Calculated properties

Formula; System; Functional; Remark; Minimum energy thermochemically required for the reaction at 0 K [eV]
gas-phase dissociative ionization e⁻ + MgCp → Mg + Cp⁺ + 2 e⁻; -; ωB97M-V//ωB97X-D3(BJ); "not checked against measurements; unsure, as CCSD(T) disagrees"; 10.03
gas-phase dissociative ionization e⁻ + P(vinyl)3 → P(vinyl)2⁺ + C2H3 + 2 e⁻; -; CCSD(T)//ωB97X-D3(BJ); not checked against measurements; 10.64
dissociative attachment process e + GeHF2Cl → H + GeF2Cl⁻ in the gas phase; -; r²SCAN-D4//ωB97X-D3(BJ); not checked against measurements; -0.32
gas-phase dissociative ionization e⁻ + Si(NMe2)(OMe) → Si(NMe2) + OCH3⁺ (rearranged) + 2 e⁻; -; CCSD(T)//ωB97X-D3(BJ); not checked against measurements; 11.75
gas-phase dissociative electron attachment e⁻ + TiCl3(NHMe) → TiCl2(NHMe) + Cl⁻; -; B2GP-PLYP-D3(BJ)//ωB97X-D3(BJ); not checked against measurements; 0.75
gas-phase dissociative electron attachment e⁻ + AlMeI → AlI⁻ + CH3; -; B2GP-PLYP-D3(BJ)//ωB97X-D3(BJ); not checked against measurements; 1.07
SH⁻ formation from gaseous Al(SH)3 by electron-induced ion-pair dissociation, leaving Al(SH)2⁺; -; PBE0-D3(BJ)//ωB97X-D3(BJ); not checked against measurements; 8.90
the gas-phase dissociative electron attachment e⁻ + HfCpF → HfF⁻ + Cp; -; r²SCAN-D4//ωB97X-D3(BJ); not checked against measurements; 4.09
the gas-phase ion-pair formation e⁻ + SiCl2(OSiMe3) → SiCl(OSiMe3)⁺ + Cl⁻ + e⁻; -; B2GP-PLYP-D3(BJ)//ωB97X-D3(BJ); not checked against measurements; 7.90
gas-phase dissociative ionization e⁻ + CuCp2 → CuCp⁺ + Cp + 2 e⁻; -; ωB97M-V//ωB97X-D3(BJ); not checked against measurements; 9.39
the gas-phase dissociative electron attachment e⁻ + Al(SiH3)Cl → AlCl + SiH3⁻; -; CCSD(T)//ωB97X-D3(BJ); not checked against measurements; -0.39
the gas-phase ion-pair formation e⁻ + SbS2 → SbS⁺ + S⁻ + e⁻; -; B2GP-PLYP-D3(BJ)//ωB97X-D3(BJ); not checked against measurements; 8.03
gas-phase dissociative ionization e⁻ + NiF(dmap) → NiF⁺ + dmap + 2 e⁻; dmap: 1-dimethylamino-2-propoxo; ωB97M-V//ωB97X-D3(BJ); not checked against measurements; 13.77
the gas-phase ion-pair formation e⁻ + InCl(OH)2 → In(OH)2⁺ + Cl⁻ + e⁻; -; B2GP-PLYP-D3(BJ)//ωB97X-D3(BJ); not checked against measurements; 7.91
the gas-phase dissociative electron attachment e⁻ + AsH2Me → AsHMe⁻ + H; -; CCSD(T)//ωB97X-D3(BJ); not checked against measurements; 2.16
fragmentation of gaseous C3F3 into CF2C and CF⁻ upon electron capture; parent molecule: trifluoropropargyl radical; CCSD(T)//ωB97X-D3(BJ); not checked against measurements; 4.71